First-principles data

Ta6VFe (I4/mmm), (100) surface, 8.9 Å film; r2SCAN; surface energy per unit area: 2.64 J/m2
In1 Pt5(010) slab (Cmmm, #65), slab thickness = 6.0 Å; r²SCAN-L (remark: doubtful: it includes the strain energy of another functional's geometry); surface energy per unit area: 1.72 J/m2
Au5 Hf1(010) slab (Cmmm, #65), slab thickness = 12.0 Å; HISS (remark: doubtful: it includes the strain energy of another functional's geometry); surface energy per unit area: 1.07 J/m2
B-Ta2O5(001) slab, slab thickness = 13.4 Å; r2SCAN; surface energy per unit area: 1.78 J/m2